Calculated properties

SrCaAg in No. 12 was studied in r2SCAN, where its E_form equals -0.2 eV/atom.

Hf5Ga4 in No. 62 was studied in r2SCAN, where its E_form equals -0.5 eV/atom.

Y2Fe17C2 in No. 12 was studied in r2SCAN, where its E_form equals 0.0 eV/atom.

rock-salt ScN in Fm-3m was studied in r2SCAN+rVV10, where its E_form equals -2.3 eV/atom. As measured, it has a formation enthalpy of -284.5 kJ/mol, or -1.474 eV/atom (single crystal, 298 K).

Within r2SCAN, YIrSi in No. 198 is found to have an E_form of -1.1 eV/atom.

NaBiW2O8 in I-4 was studied in HSE06+D3, where its E_form equals -2.0 eV/atom.

Sr3Ta5O15 in No. 127 was studied in HSE06, where its E_form equals -3.1 eV/atom.

CuAlOS in No. 129 was studied in r2SCAN, where its E_form equals -1.6 eV/atom.

CrB-type ZrPt was studied in r2SCAN, where its E_form equals -1.2 eV/atom. In the lab, it shows a formation enthalpy of -190 kJ/mol.

Within r2SCAN, Sc2ZnN in No. 63 is found to have an E_form of -1.2 eV/atom.

GaAlSb2 in No. 122 was studied in r2SCAN, where its E_form equals -0.2 eV/atom.

Sr3Ga3N5 in No. 2 was studied in r2SCAN+rVV10, where its E_form equals -0.8 eV/atom.